Formula & Case & Method & Result \\
\hline
H atom adsorbed on bare NiAl(110) & adsorbate loading of 1.08 per nm² & rev-vdW-DF2 & shortest adsorbate–surface H–Ni distance 1.70 Å \\
atomic H adsorbed on Ni-terminated δ-Ni2Si(100) (axes b < a < c) & - & rev-vdW-DF2 & shortest H-Ni distance (adsorbate H, surface Ni) 1.64 Å \\